{"formula": "InGaZnO4 in a low-density amorphous state at 5.24 g/cm³", "case": "O atom (bonded to 1 In and 2 Zn at 1.86 to 2.11 Å), quenched sample no. 3, free of defects", "xc": "HSE06 on r²SCAN geometries", "remark": "such values missed their lab check; a learned potential made the glass", "quadrupole coupling C_Q of ¹⁷O [MHz]": 3.79}